hexagonal WTiS2Se2 (P-6m2, #187) was studied in optB88-vdW, where its enthalpy of formation equals -0.96 eV/atom.
Cu2CdSiS2Te2 (Fmm2) was studied in N12, where its enthalpy of formation equals -0.26 eV/atom.
monoclinic BaTiAs2O8 (C2/m, #12) was studied in DFT (PBEsol), where its enthalpy of formation equals -2.16 eV/atom.
Within r²SCAN+D3(BJ), tetragonal cesium gold iodide (Cs2AuI) (P4/mmm, #123) is found to have an enthalpy of formation of -1.14 eV/atom.